Formula	Symmetry	Functional	Colour CIELAB (L*)	Colour CIELAB (a*)	Colour CIELAB (b*)	Colour CIELAB (C*)
CaPdZn4	F-43m	r2SCAN	85	-2	8	8
ordered W0.25Mo0.75	Fm-3m	r2SCAN	80	2	-2	3
Pd3Zn2	P4/mmm	r2SCAN	81	2	5	6
GaNi4P	Pmc21	r2SCAN	78	-1	1	2
AsCa2Pt2	Immm	r2SCAN	76	2	14	15
B4Ir4Mg	P42/n	r2SCAN	71	1	-1	2
TmWC2	Pnma	r2SCAN	75	0.00	4	4
HfNi4Sc	F-43m	r2SCAN	85	2	8	9
TiPt6Zn5	C2/m	r2SCAN	80	-2	1	2
ordered Mg0.5Zn0.5Au	P4/mmm	r2SCAN	91	0.00	-3	3
GeMn3	Pm-3n	r2SCAN	74	-1	-1	1
GaIrMg2Sr	P4/mmm	r2SCAN	69	-1	-7	7